HISS + transition-state theory with a kT/h prefactor predicts that vacant O site near the boundary between non-crystalline HfO₂ and non-crystalline SiO₂ (1.3 Å into the amorphous HfO2 from interface 2, total charge +1, reaction: H in the O vacancy → the vacancy + H on a nearby anion) (remark: one path at one site in one model; not checked against measurements) has a log10 of the zero-point-corrected forward rate per second (at 125 °C) of -26.1, a log10 of the zero-point-corrected forward rate per second (at 400 °C) of -9.9, a log10 of the zero-point-corrected reverse rate per second (at 125 °C) of 10.7 and a log10 of the zero-point-corrected reverse rate per second (at 400 °C) of 11.8.
HISS + transition-state theory with a kT/h prefactor predicts that a normal Si–O bond near the interface of SiO₂ on Si₀.₇₅Ge₀.₂₅(001) with its lattice strained to that of Si (0.8 Å into the amorphous SiO2 from interface 1, total charge 0, reaction: among the atoms of Si-O + HCl, a step that breaks Cl-H and forms Si-Cl and O-H) (remark: one path at one site in one model; a more direct path may be much lower; not checked against measurements) has a log10 of the zero-point-corrected forward rate per second (at 125 °C) of -6.0 and a log10 of the zero-point-corrected forward rate per second (at 400 °C) of 2.0.